Calculated properties

[HSE06] rhombohedral NdOF [R-3m], holes: thermopower S with 1e+18 carriers/cm³ at 600 K = 767 μV/K, thermopower S with 1e+19 carriers/cm³ at 600 K = 569 μV/K, thermopower S with 1e+20 carriers/cm³ at 600 K = 370 μV/K, thermopower S with 1e+21 carriers/cm³ at 600 K = 173 μV/K
[HSE06+SOC] protoenstatite (magnesium metasilicate), conduction electrons: thermopower S with 1e+18 carriers/cm³ at 600 K = -477 μV/K, thermopower S with 1e+19 carriers/cm³ at 600 K = -282 μV/K, thermopower S with 1e+20 carriers/cm³ at 600 K = -112 μV/K
[r2SCAN+SOC] PbTe2 [No. 205], mobile holes (h⁺) (remark: The undoped crystal's own electrons and holes change the coefficient by 10 μV/K or more up to 10¹⁹ per cm³ at 300 K, up to 10¹⁹ at 600 K and up to 10²⁰ at 900 K, and the second set's often at heavier doping and lower temperature too. Those values hang on the gap, and on giving electrons and holes the same relaxation time. r2SCAN can close a real gap. HSE06 gives these bands no gap): thermopower S with 1e+18 carriers/cm³ at 600 K = 33 μV/K, thermopower S with 1e+19 carriers/cm³ at 600 K = 62 μV/K, thermopower S with 1e+20 carriers/cm³ at 600 K = 86 μV/K
[HSE06+SOC] Sn3In2S7 [No. 11], mobile holes (h⁺): thermopower S with 1e+18 carriers/cm³ at 600 K = 577 μV/K, thermopower S with 1e+19 carriers/cm³ at 600 K = 379 μV/K, thermopower S with 1e+20 carriers/cm³ at 600 K = 187 μV/K, thermopower S with 1e+21 carriers/cm³ at 600 K = 55 μV/K
[HSE06+SOC] Sr3Si2As4 [C2/c], electrons: thermopower S with 1e+18 carriers/cm³ at 600 K = -552 μV/K, thermopower S with 1e+19 carriers/cm³ at 600 K = -357 μV/K, thermopower S with 1e+20 carriers/cm³ at 600 K = -186 μV/K, thermopower S with 1e+21 carriers/cm³ at 600 K = -62 μV/K
[r2SCAN+SOC] trigonal GST225, mobile holes (h⁺) (remark: The undoped crystal's own electrons and holes change the coefficient by 10 μV/K or more up to 10¹⁹ per cm³ at 300 K, up to 10²⁰ at 600 K and up to 10²⁰ at 900 K, and the second set's often at heavier doping and lower temperature too. Those values, of which some even have their sign reversed, hang on the gap, and on giving electrons and holes the same relaxation time. r2SCAN usually makes a gap too narrow. HSE06 gives these bands a gap of 0.09 eV): thermopower S with 1e+18 carriers/cm³ at 600 K = 19 μV/K, thermopower S with 1e+19 carriers/cm³ at 600 K = 33 μV/K, thermopower S with 1e+20 carriers/cm³ at 600 K = 89 μV/K, thermopower S with 1e+21 carriers/cm³ at 600 K = 20 μV/K
[r2SCAN+SOC] Ga2InAs3 [No. 9], conduction electrons (remark: The undoped crystal's own electrons and holes change the coefficient by 10 μV/K or more up to 10¹⁸ per cm³ at 900 K, and the second set's often at heavier doping and lower temperature too. Those values hang on the gap, and on giving electrons and holes the same relaxation time. r2SCAN usually makes a gap too narrow. HSE06 gives these bands a gap of 0.91 eV): thermopower S with 1e+18 carriers/cm³ at 600 K = -197 μV/K, thermopower S with 1e+19 carriers/cm³ at 600 K = -75 μV/K
[r2SCAN+SOC] BeSiSb2 [No. 122], mobile holes (h⁺) (remark: The undoped crystal's own electrons and holes change the coefficient by 10 μV/K or more up to 10¹⁸ per cm³ at 600 K and up to 10¹⁹ at 900 K, and the second set's often at heavier doping and lower temperature too. Those values hang on the gap, and on giving electrons and holes the same relaxation time. r2SCAN usually makes a gap too narrow. HSE06 gives these bands a gap of 0.73 eV): thermopower S with 1e+18 carriers/cm³ at 600 K = 388 μV/K, thermopower S with 1e+19 carriers/cm³ at 600 K = 297 μV/K, thermopower S with 1e+20 carriers/cm³ at 600 K = 135 μV/K
[HSE06+SOC] C16H20FeN14S2 [No. 2], conduction electrons (remark: The electrons are so heavy that they may hop rather than move in bands, which the calculation assumes): thermopower S with 1e+18 carriers/cm³ at 600 K = -748 μV/K, thermopower S with 1e+19 carriers/cm³ at 600 K = -549 μV/K, thermopower S with 1e+20 carriers/cm³ at 600 K = -350 μV/K, thermopower S with 1e+21 carriers/cm³ at 600 K = -146 μV/K
[HSE06+SOC] monoclinic perovskite bismuth scandium oxide, mobile holes (h⁺): thermopower S with 1e+18 carriers/cm³ at 600 K = 754 μV/K, thermopower S with 1e+19 carriers/cm³ at 600 K = 556 μV/K, thermopower S with 1e+20 carriers/cm³ at 600 K = 360 μV/K, thermopower S with 1e+21 carriers/cm³ at 600 K = 183 μV/K
[r2SCAN+SOC] BaSbSe2F [No. 2], mobile holes (h⁺) (remark: The undoped crystal's own electrons and holes change the coefficient by 10 μV/K or more up to 10¹⁸ per cm³ at 900 K, and the second set's often at heavier doping and lower temperature too. Those values hang on the gap, and on giving electrons and holes the same relaxation time. r2SCAN usually makes a gap too narrow. HSE06 gives these bands a gap of 1.78 eV): thermopower S with 1e+18 carriers/cm³ at 600 K = 744 μV/K, thermopower S with 1e+19 carriers/cm³ at 600 K = 546 μV/K, thermopower S with 1e+20 carriers/cm³ at 600 K = 348 μV/K, thermopower S with 1e+21 carriers/cm³ at 600 K = 150 μV/K
[r2SCAN+SOC] SnAl2O5 [No. 63], conduction electrons: thermopower S with 1e+18 carriers/cm³ at 600 K = -469 μV/K, thermopower S with 1e+19 carriers/cm³ at 600 K = -275 μV/K, thermopower S with 1e+20 carriers/cm³ at 600 K = -108 μV/K
[HSE06+SOC] CaInNbO5 [C2/c], holes: thermopower S with 1e+18 carriers/cm³ at 600 K = 780 μV/K, thermopower S with 1e+19 carriers/cm³ at 600 K = 581 μV/K, thermopower S with 1e+20 carriers/cm³ at 600 K = 382 μV/K, thermopower S with 1e+21 carriers/cm³ at 600 K = 181 μV/K
[HSE06+SOC] Sr2(SeO4)F2 [C2/c], electrons: thermopower S with 1e+18 carriers/cm³ at 600 K = -516 μV/K, thermopower S with 1e+19 carriers/cm³ at 600 K = -320 μV/K, thermopower S with 1e+20 carriers/cm³ at 600 K = -142 μV/K, thermopower S with 1e+21 carriers/cm³ at 600 K = -35 μV/K
[HSE06+SOC] AlGa7Sb8 [No. 216], conduction electrons: thermopower S with 1e+18 carriers/cm³ at 600 K = -439 μV/K, thermopower S with 1e+19 carriers/cm³ at 600 K = -273 μV/K, thermopower S with 1e+20 carriers/cm³ at 600 K = -129 μV/K
[r2SCAN+SOC] Cd5TeS4 [No. 160], mobile holes (h⁺) (remark: The undoped crystal's own electrons and holes change the coefficient by 10 μV/K or more up to 10¹⁹ per cm³ at 300 K, up to 10¹⁹ at 600 K and up to 10²⁰ at 900 K, and the second set's often at heavier doping and lower temperature too. Those values, of which some even have their sign reversed, hang on the gap, and on giving electrons and holes the same relaxation time. r2SCAN can close a real gap. HSE06 gives these bands a gap of 0.31 eV): thermopower S with 1e+18 carriers/cm³ at 600 K = -38 μV/K, thermopower S with 1e+19 carriers/cm³ at 600 K = 32 μV/K, thermopower S with 1e+20 carriers/cm³ at 600 K = 77 μV/K
[HSE06+SOC] Sc5CuS8 [No. 216], conduction electrons: thermopower S with 1e+18 carriers/cm³ at 600 K = -635 μV/K, thermopower S with 1e+19 carriers/cm³ at 600 K = -438 μV/K, thermopower S with 1e+20 carriers/cm³ at 600 K = -247 μV/K, thermopower S with 1e+21 carriers/cm³ at 600 K = -90 μV/K
[r2SCAN+SOC] ScCu2YO4 [No. 164], conduction electrons: thermopower S with 1e+18 carriers/cm³ at 600 K = -694 μV/K, thermopower S with 1e+19 carriers/cm³ at 600 K = -496 μV/K, thermopower S with 1e+20 carriers/cm³ at 600 K = -301 μV/K, thermopower S with 1e+21 carriers/cm³ at 600 K = -125 μV/K
[r2SCAN+SOC] Rh3DySi2 [No. 191], mobile holes (h⁺) (remark: The undoped crystal's own electrons and holes change the coefficient by 10 μV/K or more up to 10²¹ per cm³ at 300 K, up to 10²¹ at 600 K and up to 10²¹ at 900 K, and the second set's often at heavier doping and lower temperature too. Those values, of which some even have their sign reversed, hang on the overlap, and on giving electrons and holes the same relaxation time): thermopower S with 1e+18 carriers/cm³ at 600 K = -5 μV/K, thermopower S with 1e+19 carriers/cm³ at 600 K = -5 μV/K, thermopower S with 1e+20 carriers/cm³ at 600 K = -4 μV/K, thermopower S with 1e+21 carriers/cm³ at 600 K = -1 μV/K
[r2SCAN+SOC] Cu2HgSnTeS3 [Cm], electrons (remark: The undoped crystal's own electrons and holes change the coefficient by 10 μV/K or more up to 10¹⁸ per cm³ at 300 K, up to 10¹⁹ at 600 K and up to 10²⁰ at 900 K, and the second set's often at heavier doping and lower temperature too. Those values hang on the gap, and on giving electrons and holes the same relaxation time. r2SCAN usually makes a gap too narrow. HSE06 gives these bands a gap of 0.51 eV): thermopower S with 1e+18 carriers/cm³ at 600 K = -70 μV/K, thermopower S with 1e+19 carriers/cm³ at 600 K = -102 μV/K, thermopower S with 1e+20 carriers/cm³ at 600 K = -87 μV/K
[r2SCAN+SOC] zinc tantalate [No. 12], mobile holes (h⁺): thermopower S with 1e+18 carriers/cm³ at 600 K = 765 μV/K, thermopower S with 1e+19 carriers/cm³ at 600 K = 566 μV/K, thermopower S with 1e+20 carriers/cm³ at 600 K = 369 μV/K, thermopower S with 1e+21 carriers/cm³ at 600 K = 175 μV/K
[r2SCAN+SOC] Ta3Bi7O18 [No. 12], mobile holes (h⁺): thermopower S with 1e+18 carriers/cm³ at 600 K = 669 μV/K, thermopower S with 1e+19 carriers/cm³ at 600 K = 470 μV/K, thermopower S with 1e+20 carriers/cm³ at 600 K = 272 μV/K, thermopower S with 1e+21 carriers/cm³ at 600 K = 82 μV/K
[r2SCAN+SOC] N2O4 [P-1], electrons: thermopower S with 1e+18 carriers/cm³ at 600 K = -770 μV/K, thermopower S with 1e+19 carriers/cm³ at 600 K = -571 μV/K, thermopower S with 1e+20 carriers/cm³ at 600 K = -374 μV/K, thermopower S with 1e+21 carriers/cm³ at 600 K = -181 μV/K
[r2SCAN+SOC] Al2SrGeO6 [No. 15], conduction electrons: thermopower S with 1e+18 carriers/cm³ at 600 K = -480 μV/K, thermopower S with 1e+19 carriers/cm³ at 600 K = -284 μV/K, thermopower S with 1e+20 carriers/cm³ at 600 K = -114 μV/K
[r2SCAN+SOC] caesium hexafluorohafnate [No. 164], mobile holes (h⁺) (remark: The holes are so heavy that they may hop rather than move in bands, which the calculation assumes): thermopower S with 1e+18 carriers/cm³ at 600 K = 915 μV/K, thermopower S with 1e+19 carriers/cm³ at 600 K = 717 μV/K, thermopower S with 1e+20 carriers/cm³ at 600 K = 519 μV/K, thermopower S with 1e+21 carriers/cm³ at 600 K = 321 μV/K
[r2SCAN+SOC] MoLi4O5 [No. 2], conduction electrons: thermopower S with 1e+18 carriers/cm³ at 600 K = -790 μV/K, thermopower S with 1e+19 carriers/cm³ at 600 K = -591 μV/K, thermopower S with 1e+20 carriers/cm³ at 600 K = -393 μV/K, thermopower S with 1e+21 carriers/cm³ at 600 K = -194 μV/K
[r2SCAN+SOC] GaAlO2 [R-3m], holes (remark: The undoped crystal's own electrons and holes change the coefficient by 10 μV/K or more up to 10¹⁹ per cm³ at 300 K, up to 10²⁰ at 600 K and up to 10²⁰ at 900 K, and the second set's often at heavier doping and lower temperature too. Those values hang on the overlap, and on giving electrons and holes the same relaxation time. r2SCAN can close a real gap. HSE06 gives these bands a gap of 0.08 eV): thermopower S with 1e+18 carriers/cm³ at 600 K = 56 μV/K, thermopower S with 1e+19 carriers/cm³ at 600 K = 61 μV/K, thermopower S with 1e+20 carriers/cm³ at 600 K = 61 μV/K
[r2SCAN+SOC] AuPS4 [No. 2], mobile holes (h⁺) (remark: The undoped crystal's own electrons and holes change the coefficient by 10 μV/K or more up to 10¹⁸ per cm³ at 900 K, and the second set's often at heavier doping and lower temperature too. Those values hang on the gap, and on giving electrons and holes the same relaxation time. r2SCAN usually makes a gap too narrow. HSE06 gives these bands a gap of 1.90 eV): thermopower S with 1e+18 carriers/cm³ at 600 K = 625 μV/K, thermopower S with 1e+19 carriers/cm³ at 600 K = 428 μV/K, thermopower S with 1e+20 carriers/cm³ at 600 K = 236 μV/K, thermopower S with 1e+21 carriers/cm³ at 600 K = 79 μV/K
[HSE06+SOC] Bi3AsS6 [No. 11], conduction electrons: thermopower S with 1e+18 carriers/cm³ at 600 K = -523 μV/K, thermopower S with 1e+19 carriers/cm³ at 600 K = -326 μV/K, thermopower S with 1e+20 carriers/cm³ at 600 K = -140 μV/K, thermopower S with 1e+21 carriers/cm³ at 600 K = -30 μV/K
[HSE06+SOC] HfSc2MgN4 [No. 10], mobile holes (h⁺): thermopower S with 1e+18 carriers/cm³ at 600 K = 597 μV/K, thermopower S with 1e+19 carriers/cm³ at 600 K = 406 μV/K, thermopower S with 1e+20 carriers/cm³ at 600 K = 225 μV/K, thermopower S with 1e+21 carriers/cm³ at 600 K = 88 μV/K
[r2SCAN+SOC] Ga2CaAs2 [No. 166], conduction electrons (remark: The undoped crystal's own electrons and holes change the coefficient by 10 μV/K or more up to 10¹⁸ per cm³ at 300 K, up to 10¹⁹ at 600 K and up to 10¹⁹ at 900 K, and the second set's often at heavier doping and lower temperature too. Those values hang on the gap, and on giving electrons and holes the same relaxation time. r2SCAN usually makes a gap too narrow. HSE06 gives these bands a gap of 0.38 eV): thermopower S with 1e+18 carriers/cm³ at 600 K = -37 μV/K, thermopower S with 1e+19 carriers/cm³ at 600 K = -264 μV/K, thermopower S with 1e+20 carriers/cm³ at 600 K = -162 μV/K, thermopower S with 1e+21 carriers/cm³ at 600 K = -77 μV/K
[r2SCAN+SOC] Cu2HgSiSe2S2 [Fmm2], electrons (remark: The undoped crystal's own electrons and holes change the coefficient by 10 μV/K or more up to 10¹⁸ per cm³ at 600 K and up to 10¹⁹ at 900 K, and the second set's often at heavier doping and lower temperature too. Those values hang on the gap, and on giving electrons and holes the same relaxation time. r2SCAN usually makes a gap too narrow. HSE06 gives these bands a gap of 1.30 eV): thermopower S with 1e+18 carriers/cm³ at 600 K = -360 μV/K, thermopower S with 1e+19 carriers/cm³ at 600 K = -197 μV/K, thermopower S with 1e+20 carriers/cm³ at 600 K = -110 μV/K